Formula  System  Functional  Remark  Quadrupole coupling C_Q of ¹⁷O [MHz]
InGaZnO4 quenched into the amorphous state at 3 K ps⁻¹  O atom (bonded to 3 In and 1 Zn; 3.46 Å from the defect) at an O vacancy (charge 0; the missing O was bonded to 1 In, 1 Ga and 2 Zn; nearest metals Ga at 1.6 Å, Zn at 1.9 Å, Zn at 2.5 Å, In at 2.5 Å and Ga at 3.5 Å)  HSE06 on r2SCAN geometries  such values missed their lab check; a learned potential made the glass; the sign means little, as η is near 1  2.34